{"compound": "Mo(110)/rock salt-structured TaC(001)", "method": "r2SCAN+rVV10", "interfacial work of separation [J/m^2]": 3.80, "work of adhesion (lesser of the work of separation and twice the metal surface energy) [J/m^2]": 3.80, "θc [deg]": 83, "interfacial separation [Å]": 1.64}
{"compound": "GaN(110) [F-43m] on top of TeO2(101) [P41212]", "method": "r2SCAN+rVV10 with HSE06 band edges", "valence band offset ΔEv (positive if lower in the substrate) [eV]": 0.99, "conduction band offset ΔEc (positive if lower in the substrate) [eV]": -0.13}
{"compound": "HfSi2/AlP(110) Schottky contact", "method": "r2SCAN with HSE06 band edges", "remark": "this method failed a lab check: a barrier's change between two contacts on one III–V crystal; this method failed a lab check: a barrier's change between two nitrides or other such compounds on Si or Ge", "electron Schottky barrier [eV]": 0.58, "hole Schottky barrier [eV]": 1.68}
{"compound": "P63/mmc BN(0001) on Fm-3m TaN(100), which rearranged", "method": "r2SCAN+rVV10", "remark": "this method missed its lab check", "out-of-plane high-frequency dielectric constant of the film": 2.74}